First-principles data

We ran r2SCAN+U on Ca2AgNi2V2O8(AsO4) (I4_1/acd, tetragonal) and found that its E_f is -2.2 eV/atom.
We ran r2SCAN+U on Mn2TiO6 (Pnnm) and found that its E_f is -2.3 eV/atom.
We ran optB86b-vdW on PbSn2As2 (R-3m, rhombohedral) and found that its E_f is -0.1 eV/atom.
We ran DFT (r2SCAN) on Zr3Nb2Sb3 (P6_3/mcm, hexagonal) and found that its E_f is -0.6 eV/atom.
When NdTh (R-3m, rhombohedral) is calculated with r2SCAN+rVV10, the E_f is 0.0 eV/atom.
We ran r2SCAN+rVV10 on PbPt2O4 (P-1, triclinic) and found that its E_f is -0.9 eV/atom.
We ran r2SCAN+rVV10 on KAgAu (Pmma) and found that its E_f is -0.1 eV/atom.
We ran DFT (r2SCAN) on In3S4 (C2/m) and found that its E_f is -0.7 eV/atom.
We ran DFT (r2SCAN) on SrOs4B4 (P4_2/n, tetragonal) and found that its E_f is -0.3 eV/atom.
We ran HSE06+D3 on rock-salt CaSe and found that its E_f is -2.3 eV/atom. Experiment gives it a formation enthalpy of -368.2 kJ/mol (B1, 298.15 K).
We ran DFT (r2SCAN) on Fe2CoAs2P4 (P21/c) and found that its E_f is -0.4 eV/atom.
We ran DFT (LDA) on Sc8Co7Rh (Pm-3m) and found that its E_f is -0.5 eV/atom.
When Ca2SnO4 (P-62m) is calculated with DFT (r2SCAN), the E_f is -2.7 eV/atom.
When Mg11HgAs8 (Cc, monoclinic) is calculated with r2SCAN+rVV10, the E_f is -0.7 eV/atom.
We ran DFT (r2SCAN) on coesite (SiO2) (C2/c) and found that its E_f is -3.0 eV/atom. In the lab, it shows a formation enthalpy of -3.1311 eV/atom (coesite, 298 K).
We ran DFT (r2SCAN) on Zn6Ge5SiAs12 (I-4, tetragonal) and found that its E_f is -0.2 eV/atom.